Calculated properties

Calculations on the La₂PtGe(012) surface [P2₁/m] with r2SCAN meta-GGA yield a surface energy of 0.83 J/m2.
With r2SCAN meta-GGA, we obtain for Pd₄AuIn [C2/m] a volume of 16.0 Å³/atom.
With r2SCAN meta-GGA, we obtain for Ge3SiO8 [P21/c] a hole self-trapping energy of 0.13 eV and a depth of the self-trapped hole's level of 0.91 eV.
Calculations on the (010) surface of Ca2LaYGa2O8 [Pmc21] with r2SCAN meta-GGA yield an ionization energy of 4.57 eV.
Calculations on GaOF [Pnma] with HSE06 hybrid DFT yield a computed least direct gap of 5.07 eV.
With DFT (PBEsol), we obtain for the La₃Ru₂Zn₂P(001) surface [I4/mmm] a surface energy of 0.60 J/m2.
With r2SCAN meta-GGA, we obtain for ScNbN₂ [P6₃/mmc] a bulk modulus of 279 GPa.
Calculations on Y₂₀Hf₉N₃₂ [R32] with HSE06 hybrid DFT yield a volume of 14.2 Å³/atom.
With HSE06 hybrid DFT, we obtain for Zn₂SnSiN₄ [Pmn2₁] a computed band gap of 2.56 eV.
With r2SCAN meta-GGA, we obtain for BaCaH₄ [P2₁/c] a volume of 15.2 Å³/atom.
With r2SCAN meta-GGA, we obtain for HgZn₆Ge₇F₄₂ [R3̄] a shear modulus of 30 GPa and a Young's modulus of 71 GPa.
Calculations on the Tm₃Rh₄Ge₁₃(210) surface [Pm3̄n] with r2SCAN meta-GGA yield a surface energy of 1.04 J/m2.
Calculations on CaAl₃C₂N [P6₃/mmc] with r2SCAN meta-GGA yield a formation energy of -0.63 eV/atom.
Calculations on the GeSiTe₃(101̄3) surface [P3̄1m] with r²SCAN+rVV10 yield a work function of 4.92 eV.
With r²SCAN+rVV10, we obtain for PbLa₂Sb₂Te₃ [P4/nmm] a net magnetic moment of 0.00 μB/atom.
Calculations on Rb₅Mn₂O₈(O₂)₂ [P1̄] with r2SCAN meta-GGA yield a density of 3.68 g/cm³ and a cohesive energy of 3.79 eV/atom.
With r2SCAN meta-GGA, we obtain for the Ta₂CuGeSi₂As(001) surface [P4/nmm] a work function of 5.15 eV.
Calculations on Cs2AgVTe4 [Fddd] with HSE06 hybrid DFT yield a computed least direct gap of 1.72 eV and a computed band gap with spin-orbit coupling of 1.37 eV.
With r²SCAN+rVV10, we obtain for BaSrZnTeO₆ [R3̄] a density of 6.33 g/cm³, an energy above competing phases of 31 meV/atom and a cohesive energy of 4.82 eV/atom.
Calculations on K4Sn3GeO6 [R3] with HSE06 hybrid DFT yield a computed least direct gap of 1.62 eV and a computed band gap with spin-orbit coupling of 1.60 eV.
With r2SCAN meta-GGA, we obtain for CuNi₄₀IrTe₃₂ [Pm] a volume of 18.9 Å³/atom.
With HSE06, as a correction to r²SCAN+rVV10, we obtain for the (001) surface of LiCdInS3 [C2/m] an ionisation energy by HSE06 at the most stable face of 7.07 eV and an electron affinity by HSE06 of 4.65 eV.
Calculations on Ru₂Ir₂Cu [P3̄m1] with r2SCAN meta-GGA yield a net magnetic moment of 0.00 μB/atom.
Calculations on ThCo2P2 [P4/nmm] with r2SCAN meta-GGA yield a bulk modulus of 181 GPa.
With r2SCAN meta-GGA, we obtain for TaW₇ [P4/mmm] a density of 18.90 g/cm³, an energy above competing phases of 2 meV/atom, a cohesive energy of 8.02 eV/atom and a states at Fermi level of 0.31 per eV per atom.
With r2SCAN meta-GGA, we obtain for Nb8Rh8GaGe7 [F-43m] a net magnetic moment of 0.00 μB/atom.
Calculations on K₇Sc₁₅S₁₈ [P31m] with r²SCAN+rVV10 yield a density of 2.56 g/cm³, an energy above competing phases of 50 meV/atom, a cohesive energy of 4.99 eV/atom and a states at Fermi level of 0.46 per eV per atom.
With r2SCAN meta-GGA, we obtain for the (241) surface of Nd4SmTbTa2N8 [C2/m] (remark: on (241), N next to Nd, H to N) an energy of NH3's fragments side by side in r2SCAN of -1.36 eV.
With r2SCAN meta-GGA, we obtain for the (010) surface of RhPdBi6 [Pmmn] a surface energy of 0.55 J/m2.
Calculations on HfFe6Ge6 [Immm] with r2SCAN meta-GGA yield a bulk modulus of 142 GPa.
Calculations on Mg₇Zn₃O₁₀ [Pmmn] with r²SCAN, without spin-orbit coupling, over all directions yield a mean electron effective mass of 0.51 m_e.
Calculations on the Rh₄GeSbAs₂(001) surface [Pm] with r²SCAN+rVV10 yield a surface energy of 1.32 J/m2.